Crystal  Space group  System  Method  Result
Ta5V  Cmmm  -  DFT-r2SCAN  longest distance from Ta to its first shell of neighbours 3.413 Å
Li2TaNbO6  Amm2  -0.5% biaxial strain parallel to (001)  DFT-r2SCAN  longest distance from Ta to its first shell of neighbours 1.972 Å; strain normal to the (001) plane 0.647 %
fergusonite lutetium tantalate  C2/c  ε_[001] = -1%, uniaxial  DFT-r2SCAN  longest distance from Ta to its first shell of neighbours 1.940 Å; mean transverse strain 0.312 %
TaNb2Cr2Mo  Cmmm  +2.4% biaxial strain parallel to (010)  DFT-r2SCAN  longest distance from Ta to its first shell of neighbours 3.246 Å; strain normal to the (010) plane -2.512 %